First-principles data

Tl2GeO3 in P-1, carriers: electrons / HSE06 hybrid DFT / effective mass m* of electrons along the axis of smallest mass from the HSE06 hybrid functional 0.42 m_0 / largest principal electron effective mass (HSE06) 2.22 m_0 / assured electron DOS mass m_de calculated with the HSE06 hybrid functional 0.74 m_0 / N_v*K* (electrons, HSE06) 1.2 / assured Fermi surface complexity factor for electrons from HSE06 1.2 / HSE06 minimum direct CB1–CB2 splitting near the CBM 0.53 eV